Simulation summary

C2H2BClF3N (space group P-1), at 1.5 GPa by LDA (remark: doubtful) → electron effective mass m* 6.09 m₀